- trigonal SnSi₅(112̄0) surface [P3m1, trigonal], H-terminated 4.0 Å slab: HSE06 calculated smallest direct gap 2.803 eV
- rutile VO2 [P42/mnm], (001) surface, 5.6 Å film: PBE+U ionization potential 6.10 eV
- orthorhombic Sb₂Te₃ [Pnma, orthorhombic], sheet, 2L: PBE+D3(BJ) cleavage energy 0.55 J/m2
- monoclinic ZrTaS₄ [P2/m, monoclinic], sheet, 1L nanosheet: PBE density of states within about 0.2 eV of the Fermi level 0.373 states/eV per atom
- tetragonal LaOCl(100) surface [P4/nmm, tetragonal], 10.2 Å slab: PBEsol calculated band gap 4.02 eV
- ReNCl4 [I4], Mo substituting for Re, 1 in 4: LDA (remark: doubtful: the moment doesn't fit the electron count, so bands are partly filled on this k-mesh) calculated widest gap near the Fermi level 0.682 eV, calculated gap between filled and empty levels 0.000 eV
- tetragonal Al₂PtIr(110) surface [P4/mmm, tetragonal], 8.2 Å slab: PET-OMAD-S (machine-learned potential) surface energy 1.85 J/m2
- GaAlS3 [Cm], (010) surface, 7.2 Å film: PBE+D3(BJ) calculated band gap 1.39 eV
- rhombohedral ordered ScIn₀.₅Ga₀.₅O₃ [R3, rhombohedral], point defect Sn_Ga, 1/4 substitution: PET-OMat-S (machine-learned potential) substitution energy 0.99 eV
- alpha-cristobalite SiO2 [P41212]: PBEsol lattice constant a 5.045 Å, lattice constant c 7.035 Å, density 2.228 g/cm³, mean distance to the nearest neighbour 1.620 Å, shortest distance between two atoms 1.620 Å [observed: a = 4.97, c = 6.92 Å (α cristobalite), density 2.3 g/cm³ (cristobalite, listed as specific gravity)]
- monoclinic Cu₃Ni₂(001) surface [C2/m, monoclinic], 12.0 Å slab: EAM (force field) surface energy 2.07 J/m2
- cubic ordered Ta₀.₅Nb₀.₅Co₂ [F4̄3m, cubic], point defect Vac_Nb[0], relative to the pure elements, supercell of 24 atoms: PBEsol formation energy 2.75 eV
- ordered Zr₀.₅Ti₀.₅S₁.₂₅Se₀.₇₅, sheet: PBE+SOC (remark: doubtful: it includes the strain energy of another functional's geometry) formation energy -1.38 eV/atom
- tetragonal NiCoFe₂(110) surface [P4/mmm, tetragonal], 8.1 Å slab: LDA magnetic moment 1.95 μB/atom
- zinc-blende Si₀.₅Ge₀.₅(110) surface, H-terminated 9.9 Å slab: PBE electron affinity 3.44 eV
- tetragonal ordered In₀.₂Ga₀.₄Al₀.₄As(100) surface [I4̄m2, tetragonal], 4.1 Å slab: revPBE+D3(BJ) electron affinity 3.52 eV
- monoclinic ordered Al₀.₅In₀.₅GaO₃ [Cm, monoclinic]: PBE volume 11.6 Å³/atom
- chalcopyrite GaLiSe₂(110) surface, 8.3 Å slab: PBEsol electron affinity 3.72 eV
- tetragonal Zn₆K₂O₇(100) surface [P4₂/mnm, tetragonal], 10.8 Å slab: r2SCAN surface energy 0.77 J/m2
- nisbite (NiSb₂), point defect Sbᵢ[0], in the nickel-rich limit, using a cell of 24 atoms: PET-OMat-S (machine-learned potential) formation energy 2.56 eV
- trigonal Zn₂MgO₃ [P3m1, trigonal], point defect Cu_Zn (site 1 of 2), 1/8 substitution: PBE+U+D3 net spin moment of the cell 1 μB, largest spin moment on one atom 0.561 μB
- monoclinic ordered AlAs₀.₅P₀.₂₅Sb₀.₂₅ [Pm, monoclinic]: HSE06@PBE calculated widest gap near the Fermi level 1.341 eV, calculated gap between filled and empty levels 1.341 eV
- monoclinic Si₂GeS₆ [C2, monoclinic]: r2SCAN (remark: doubtful) hole mass (harmonic mean over directions) 2.804 m_e
- Ge3C [P3m1]: BLYP (remark: doubtful: it includes the strain energy of another functional's geometry) formation energy 0.63 eV/atom